{"formula": "amorphous HfO2 with 6.7 OH per nm²", "case": "reaction O-H* + ZnEt2 → O-ZnEt* + C2H6 (ZnEt2 = diethylzinc) at a full inhibitor layer of butanethiol (bound by BuSH + OH* → C4H9S* + H2O; 3.3 per nm²), 1.19 nm² cell, gas at 10 Pa", "xc": "transition-state theory on ωB97M-V//r2SCAN+rVV10", "remark": "not checked against measurements; one patch of a glass that a learned potential made; with estimated vibrations", "Arrhenius activation energy for reaction from the adsorbed state (250 °C) [eV]": 0.59, "log10 of the first-order rate constant for reaction of the adsorbed species, in s⁻¹, at 250 °C": 7.4, "log10(k_−1/s⁻¹) for the reverse step at 250 °C": -2.1, "log10 of the reactive sticking coefficient at 250 °C": -3.5}
{"formula": "a-SiO2 (4.1 Si-CH3/nm²)", "case": "reaction Hf(NEtMe)4 → Hf(NEtMe)3* + NEtMe* (opening one of the surface's Si-O bonds; Hf(NEtMe)4 = tetrakis(ethylmethylamido)hafnium), 1.45 nm² supercell, gas pressure 10 Pa", "xc": "transition-state theory on optB88-vdW//r2SCAN+rVV10", "remark": "r2SCAN+rVV10 missed its lab check on sticking probabilities; a lower path may exist; may include the release of crowding strain; one patch of a glass that a learned potential made; the saddle covers only part of the step; the slab may have a lower form", "Arrhenius activation energy for reaction from the adsorbed state (250 °C) [eV]": 1.79, "log10 of the first-order rate constant for reaction of the adsorbed species, in s⁻¹, at 250 °C": -10.1, "log10(k_−1/s⁻¹) for the reverse step at 250 °C": -4.5, "log10 of the reactive sticking coefficient at 250 °C": -18.6}